{"compound": "Th4N4I3Br", "space_group": "I4mm, no. 107", "method": "DFT-PBEsol", "hole mass (harmonic mean over directions) [m_e]": 1.020, "shear modulus (Hill average) [GPa]": 23.01, "Young's modulus (Hill average) [GPa]": 54.17, "elastic constant C11 [GPa]": 152.6, "elastic constant C12 [GPa]": 21.06}
{"compound": "Li2ZnGeTe4", "space_group": "I-4, no. 82", "method": "DFT-PBEsol", "hole mass (harmonic mean over directions) [m_e]": 0.307, "shear modulus (Hill average) [GPa]": 11.49, "Young's modulus (Hill average) [GPa]": 30.47, "elastic constant C11 [GPa]": 39.43, "elastic constant C12 [GPa]": 20.85}
{"compound": "KICl2", "space_group": "R-3m, no. 166", "method": "DFT-r2SCAN", "hole mass (harmonic mean over directions) [m_e]": 1.359}
{"compound": "Ga3B2P5", "space_group": "R3m, no. 160", "method": "DFT-PBEsol", "hole mass (harmonic mean over directions) [m_e]": 0.261, "shear modulus (Hill average) [GPa]": 69.33, "Young's modulus (Hill average) [GPa]": 170.5, "elastic constant C11 [GPa]": 194.1, "elastic constant C12 [GPa]": 53.38}
{"compound": "Sc7GaN8", "space_group": "Cmmm, no. 65", "method": "r2SCAN+rVV10", "hole mass (harmonic mean over directions) [m_e]": 0.370}
{"compound": "InRhF6", "space_group": "R-3", "method": "r2SCAN+SOC", "remark": "doubtful", "hole mass (harmonic mean over directions) [m_e]": 9.134}
{"compound": "Be2TeS", "space_group": "P2/m, no. 10", "method": "mBEEF", "remark": "doubtful", "hole mass (harmonic mean over directions) [m_e]": 0.405}
{"compound": "LaGaF6", "space_group": "Fm-3m, no. 225", "method": "DFT-r2SCAN", "remark": "doubtful", "hole mass (harmonic mean over directions) [m_e]": 5.774}
{"compound": "In2Al5As6P", "space_group": "R3m", "method": "DFT-PBEsol", "hole mass (harmonic mean over directions) [m_e]": 0.240}
{"compound": "CuAlF6", "space_group": "R-3, no. 148", "method": "r2SCAN+D3(BJ)-ATM", "remark": "doubtful", "hole mass (harmonic mean over directions) [m_e]": 3.494}
{"compound": "CsZn2GaSe4", "space_group": "I222, no. 23", "method": "TM", "hole mass (harmonic mean over directions) [m_e]": 0.818}
{"compound": "Mg4SnSiO8", "space_group": "F-43m", "method": "SCAN", "remark": "doubtful", "hole mass (harmonic mean over directions) [m_e]": 3.425}
{"compound": "Pb2HfSnO6", "space_group": "Imm2, no. 44", "method": "DFT-r2SCAN", "hole mass (harmonic mean over directions) [m_e]": 1.653}
{"compound": "CsKS", "space_group": "R-3m, no. 166", "method": "DFT-r2SCAN", "hole mass (harmonic mean over directions) [m_e]": 3.385}
{"compound": "In2CN2O2", "space_group": "P6_3/mmc, no. 194", "method": "revTPSS", "remark": "doubtful", "hole mass (harmonic mean over directions) [m_e]": 1.371}
{"compound": "K2CdZrO4", "space_group": "I-4", "method": "DFT (LDA)", "remark": "doubtful", "hole mass (harmonic mean over directions) [m_e]": 2.841}